Computed values

According to LDA, orthorhombic W3Ru (space group Immm) has a density of electronic states g(E) within roughly 0.2 eV on either side of the Fermi level of 0.842 states/eV per atom and an average Fermi velocity of 4.271 10⁵ m/s.
At the HSE03 level, orthorhombic HfNbMo2C4 (space group Cmmm) shows a density of electronic states g(E) within roughly 0.2 eV on either side of the Fermi level of 0.392 states/eV per atom.
According to TPSS, MnRh2Al3 (space group P4/mmm) has a density of electronic states g(E) within roughly 0.2 eV on either side of the Fermi level of 0.322 states/eV per atom, a spin polarization near the Fermi level of 2.07 % and a maximum atom-resolved spin moment of 2.330 μ_B.
According to PBEsol, hexagonal YSi2 (space group P6/mmm) (under uniaxial strain of +0.8% in the [0001] direction) has a density of electronic states g(E) within roughly 0.2 eV on either side of the Fermi level of 0.578 states/eV per atom, an average Fermi velocity of 6.998 10⁵ m/s, an E(ε) − E(0) of 0.522 meV atom⁻¹ and a uniaxial stress (+ tensile, − compressive) of 0.931 GPa.